[r2SCAN] La2LuScO6 [P21/c, no. 14]: ΔHf = -3.8 eV atom⁻¹
[HSE06+D3(BJ)] NbSnSSe3 [P3m1, no. 156]: volume = 22 A^3/atom
[PBEsol+SOC] GdAgTe2 [P-421m, no. 113]: maximum spin magnetic moment on a single atom = 6.699 Bohr magnetons, largest absolute orbital contribution to an atom's magnetic moment = 0.088 Bohr magnetons
[r2SCAN] Ba3HgN2O [P4/mmm]: conduction-band effective mass = 0.42 mₑ
[LDA] InGaSeTe [P3m1]: G_VRH = 16.05 GPa, VRH Young's modulus = 40.80 GPa, elastic stiffness constant C11 = 72.25 GPa, elastic stiffness constant C12 = 21.68 GPa, elastic stiffness constant C13 = 14.24 GPa, elastic stiffness constant C33 = 38.03 GPa
[r2SCAN] Sr2CaSnTe4 [P2/m, no. 10]: min. optical phonon freq. at Γ (imag. as negative) = 44.20 cm^-1, Tr(κL)/3 at 300 K = 2.218 W m-1 K-1, direction-averaged lattice contribution to the thermal conductivity at 300 K with every element isotopically pure = 2.241 W m-1 K-1
[WC] BaRh2Sn [R-3m, no. 166]: DOS near EF (about ±0.2 eV) = 0.732 states/eV per atom, mean Fermi speed = 4.173 10⁵ m/s
[rVV10] 2H-WTe2, +1.6% [0001] uniaxial strain, lateral dimensions fixed: strain-induced change in total energy = 0.985 meV/atom, σ (uniaxial, tension positive) = 0.715 GPa
[r2SCAN] Zr2VRh [P4/mmm, no. 123]: volume = 18 A^3/atom
[PET-OMAD-S (machine-learned potential)] GaAl3PAs3 [Pm, no. 6]: ΔHf = -0.4 eV atom⁻¹
[r2SCAN] Pd9AlIn2 [Immm, no. 71], (001) in-plane biaxial strain of +2.4%: volume = 16 A^3/atom
[r2SCAN+rVV10] NbMoSeTe3 [P3m1, no. 156], (0001) in-plane biaxial strain of -3%: length of lattice vector a = 3.455 Å, c lattice constant = 14.03 Å, ρ = 7.446 g/cm³, average nearest-neighbor distance = 2.676 Å, shortest bond length from Nb to its first coordination sphere = 2.575 Å, distance from Nb to its farthest first-shell neighbor = 2.790 Å